amorphous In-Ga-Zn oxide (In:Ga:Zn = 2:1:3), Zn atom (bonded to 3 O; 3.78 Å from the defect) at an O vacancy (charge 0; the missing O was bonded to 1 Ga and 2 Zn; nearest metals Ga at 1.4 Å, Zn at 1.5 Å, Zn at 2.1 Å, Zn at 3.1 Å and In at 3.5 Å) by LAK on r2SCAN geometries (remark: such values missed their lab check; a learned potential made the glass) => quadrupole coupling C_Q of ⁶⁷Zn 52.7 MHz
non-crystalline Ga-Zn oxide of metal composition Ga:Zn = 1:5, Zn atom (bonded to 4 O; 3.31 Å from the defect) at interstitial H (charge -1; as a hydroxyl; nearest metals Zn at 2.4 Å, Zn at 2.4 Å, Zn at 2.5 Å, Ga at 2.6 Å and Zn at 2.8 Å) by r²SCAN (remark: such values missed their lab check; a learned potential made the glass; metals trap two of the electrons, and in HSE06 such forms are almost never as stable as charge +1) => quadrupole coupling C_Q of ⁶⁷Zn 18.4 MHz, field-gradient asymmetry η 0.11
amorphous In-Zn oxide (In:Zn = 1:5), Zn atom (bonded to 3 O and 1 H; to 4 O without the defect; 1.97 Å from the defect) at an O vacancy holding one H (charge +1; as H on metal; the missing O was bonded to 4 Zn; nearest metals Zn at 1.9 Å, Zn at 2.0 Å, Zn at 2.0 Å, Zn at 2.6 Å and In at 3.0 Å) by LAK on r2SCAN geometries (remark: such values missed their lab check; a learned potential made the glass) => quadrupole coupling C_Q of ⁶⁷Zn 35.7 MHz
amorphous In-Ga-Zn oxide (In:Ga:Zn = 3:2:1), Zn atom (bonded to 4 O; 2.63 Å from the defect) at an O vacancy (charge 0; the missing O was bonded to 1 In, 1 Ga and 1 Zn; nearest metals In at 1.8 Å, Ga at 2.5 Å, Zn at 2.6 Å, Zn at 2.7 Å and In at 3.3 Å) by LAK on r2SCAN geometries (remark: such values missed their lab check; a learned potential made the glass; it may ionize in a larger cell) => quadrupole coupling C_Q of ⁶⁷Zn -20.6 MHz
amorphous In-Ga-Zn oxide (In:Ga:Zn = 2:3:1), Zn atom (bonded to 3 O; to 4 O without the defect; 3.59 Å from the defect) at interstitial H (charge -1; as a hydroxyl; nearest metals Ga at 2.3 Å, In at 2.7 Å, In at 2.8 Å, In at 3.1 Å and Ga at 3.2 Å) by r²SCAN (remark: such values missed their lab check; a learned potential made the glass; it may ionize in a larger cell; metals trap two of the electrons, and in HSE06 such forms are almost never as stable as charge +1) => quadrupole coupling C_Q of ⁶⁷Zn 51.4 MHz, field-gradient asymmetry η 0.11
non-crystalline Ga-Zn oxide of metal composition Ga:Zn = 5:1, Zn atom (bonded to 5 O; 3.13 Å from the defect) at interstitial H (charge +1; as a hydroxyl; nearest metals Ga at 2.4 Å, Ga at 2.4 Å, Ga at 2.6 Å, Zn at 2.7 Å and Zn at 3.1 Å) by LAK on r2SCAN geometries (remark: such values missed their lab check; a learned potential made the glass) => quadrupole coupling C_Q of ⁶⁷Zn -26.7 MHz
amorphous 5:1:6 indium-gallium-zinc oxide, Zn atom (bonded to 3 O and 1 H; to 4 O without the defect; 1.74 Å from the defect) at an O vacancy holding two H (charge +2; as one H on metal and a hydroxyl; the missing O was bonded to 4 Zn; nearest metals Zn at 1.9 Å, Zn at 1.9 Å, Zn at 2.0 Å, Zn at 2.0 Å and Ga at 3.6 Å) by HSE06 on r2SCAN geometries (remark: such values missed their lab check; a learned potential made the glass) => quadrupole coupling C_Q of ⁶⁷Zn -21.7 MHz
amorphous 1:1:4 indium-gallium-zinc oxide, Zn atom (bonded to 4 O; 3.38 Å from the defect) at an O vacancy with one H 3.4 Å away (charge -1; as H on metal; the missing O was bonded to 1 Ga and 2 Zn; the metals nearest to the vacant site are Zn at 1.6 Å, Zn at 1.7 Å, Zn at 2.1 Å, Zn at 2.2 Å and Zn at 3.3 Å) by HSE06 on r2SCAN geometries (remark: such values missed their lab check; a learned potential made the glass; it may ionize in a larger cell; metals trap two of the electrons, and in HSE06 such forms are almost never as stable as charge +1; includes a lasting rearrangement of the glass) => quadrupole coupling C_Q of ⁶⁷Zn 18.6 MHz
amorphous In-Ga-Zn oxide (In:Ga:Zn = 1:3:2), Zn atom (bonded to 5 O; 3.90 Å from the defect) at an O vacancy with one H 3.6 Å away (charge -1; as H on metal; the missing O was bonded to 1 Ga and 3 Zn; the metals nearest to the vacant site are Zn at 1.2 Å, Ga at 1.6 Å, Zn at 2.4 Å, Ga at 3.0 Å and Ga at 3.5 Å) by LAK on r2SCAN geometries (remark: such values missed their lab check; a learned potential made the glass; metals trap two of the electrons, and in HSE06 such forms are almost never as stable as charge +1) => quadrupole coupling C_Q of ⁶⁷Zn 28.9 MHz
non-crystalline In-Zn oxide of metal composition In:Zn = 1:3, Zn atom (bonded to 4 O; to 5 O without the defect; 2.28 Å from the defect) at an O vacancy (charge +2; the missing O was bonded to 1 In and 3 Zn; nearest metals Zn at 2.3 Å, In at 2.3 Å, Zn at 2.6 Å, Zn at 2.7 Å and Zn at 2.7 Å) by LAK on r2SCAN geometries (remark: such values missed their lab check; a learned potential made the glass) => quadrupole coupling C_Q of ⁶⁷Zn 15.9 MHz
non-crystalline In-Zn oxide of metal composition In:Zn = 2:1, Zn atom (bonded to 4 O; 2.77 Å from the defect) at interstitial H (charge -1; as a hydroxyl; nearest metals Zn at 2.4 Å, In at 2.6 Å, In at 2.7 Å, Zn at 2.8 Å and In at 2.9 Å) by r²SCAN (remark: such values missed their lab check; a learned potential made the glass; it may ionize in a larger cell; metals trap two of the electrons, and in HSE06 such forms are almost never as stable as charge +1; includes a lasting rearrangement of the glass) => quadrupole coupling C_Q of ⁶⁷Zn 22.7 MHz, field-gradient asymmetry η 0.83
amorphous 1:3:6 indium-gallium-zinc oxide, Zn atom (bonded to 4 O; 3.33 Å from the defect) at an O vacancy holding two H (charge 0; as two H on metals; the missing O was bonded to 1 Ga and 3 Zn; nearest metals Ga at 1.6 Å, Zn at 2.1 Å, Zn at 2.2 Å, Zn at 2.7 Å and Zn at 3.4 Å) by HSE06 on r2SCAN geometries (remark: such values missed their lab check; a learned potential made the glass) => quadrupole coupling C_Q of ⁶⁷Zn -19.7 MHz
non-crystalline Ga-Zn oxide of metal composition Ga:Zn = 2:1, Zn atom (bonded to 4 O; 3.50 Å from the defect) at interstitial H (charge -1; as a hydroxyl; nearest metals Ga at 2.5 Å, Zn at 2.6 Å, Ga at 2.7 Å, Zn at 2.7 Å and Zn at 2.9 Å) by LAK on r2SCAN geometries (remark: such values missed their lab check; a learned potential made the glass; metals trap two of the electrons; includes a lasting rearrangement of the glass) => quadrupole coupling C_Q of ⁶⁷Zn 10.9 MHz
amorphous 4:1:1 indium-gallium-zinc oxide, Zn atom (bonded to 4 O at 1.94 to 2.11 Å), no defects, quench #6 by LAK on r2SCAN geometries (remark: such values missed their lab check; a learned potential made the glass; the sign means little, as η is near 1) => quadrupole coupling C_Q of ⁶⁷Zn -18.1 MHz
non-crystalline Ga-Zn oxide of metal composition Ga:Zn = 1:2, Zn atom (bonded to 4 O; 2.67 Å from the defect) at an O vacancy holding two H (charge 0; as two H on metals; the missing O was bonded to 1 Ga and 3 Zn; nearest metals Zn at 2.0 Å, Ga at 2.2 Å, Zn at 2.3 Å, Zn at 2.3 Å and Ga at 3.3 Å) by HSE06 on r2SCAN geometries (remark: such values missed their lab check; a learned potential made the glass) => quadrupole coupling C_Q of ⁶⁷Zn -16.7 MHz
non-crystalline Ga-Zn oxide of metal composition Ga:Zn = 1:1, Zn atom (bonded to 4 O; 3.68 Å from the defect) at interstitial H (charge -1; as H on metal; nearest metals Ga at 1.5 Å, Zn at 2.1 Å, Ga at 2.7 Å, Zn at 2.9 Å and Ga at 3.1 Å) by r²SCAN (remark: such values missed their lab check; a learned potential made the glass; usually not the lowest form at this charge; includes a lasting rearrangement of the glass) => quadrupole coupling C_Q of ⁶⁷Zn -19.0 MHz, field-gradient asymmetry η 0.22
melt-quenched amorphous InGaZnO4 (quench rate 3 K/ps), Zn atom (bonded to 5 O at 1.95 to 2.17 Å), no defects, quench #6 by LAK on r2SCAN geometries (remark: such values missed their lab check; a learned potential made the glass; the sign means little, as η is near 1) => quadrupole coupling C_Q of ⁶⁷Zn -17.9 MHz
non-crystalline In-Zn oxide of metal composition In:Zn = 1:1, Zn atom (bonded to 4 O; 3.46 Å from the defect) at an O vacancy (charge 0; the missing O was bonded to 1 In and 2 Zn; nearest metals Zn at 1.7 Å, In at 1.8 Å, Zn at 2.3 Å, Zn at 3.4 Å and Zn at 3.5 Å) by r²SCAN (remark: such values missed their lab check; a learned potential made the glass; the structure isn't a minimum in HSE06) => quadrupole coupling C_Q of ⁶⁷Zn 33.4 MHz, field-gradient asymmetry η 0.60
non-crystalline In-Zn oxide of metal composition In:Zn = 1:2, Zn atom (bonded to 4 O; 3.63 Å from the defect) at an O vacancy holding one H (charge +1; as H on metal; the missing O was bonded to 2 In and 2 Zn; nearest metals Zn at 1.9 Å, In at 2.1 Å, In at 2.2 Å, Zn at 2.7 Å and Zn at 3.4 Å) by HSE06 on r2SCAN geometries (remark: such values missed their lab check; a learned potential made the glass; includes a lasting rearrangement of the glass) => quadrupole coupling C_Q of ⁶⁷Zn 13.2 MHz
amorphous 2:1:1 indium-gallium-zinc oxide, Zn atom (bonded to 3 O; to 4 O without the defect; 2.38 Å from the defect) at an O vacancy (charge 0; the missing O was bonded to 1 In, 2 Ga and 1 Zn; nearest metals Ga at 1.6 Å, Ga at 1.6 Å, In at 2.2 Å, Zn at 2.4 Å and In at 3.7 Å) by LAK on r2SCAN geometries (remark: such values missed their lab check; a learned potential made the glass) => quadrupole coupling C_Q of ⁶⁷Zn 53.0 MHz
non-crystalline In-Zn oxide of metal composition In:Zn = 5:1, Zn atom (bonded to 4 O; 2.38 Å from the defect) at interstitial H (charge +1; as a hydroxyl; nearest metals Zn at 2.4 Å, In at 2.7 Å, In at 2.8 Å, In at 3.0 Å and In at 3.5 Å) by LAK on r2SCAN geometries (remark: such values missed their lab check; a learned potential made the glass; the sign means little, as η is near 1) => quadrupole coupling C_Q of ⁶⁷Zn -16.4 MHz
amorphous 3:1:1 indium-gallium-zinc oxide, Zn atom (bonded to 4 O; 3.85 Å from the defect) at an O vacancy holding two H (charge 0; as two H on metals; the missing O was bonded to 1 In and 2 Ga; nearest metals Ga at 2.0 Å, Ga at 2.2 Å, In at 2.7 Å, In at 3.4 Å and In at 3.6 Å) by HSE06 on r2SCAN geometries (remark: such values missed their lab check; a learned potential made the glass) => quadrupole coupling C_Q of ⁶⁷Zn -13.0 MHz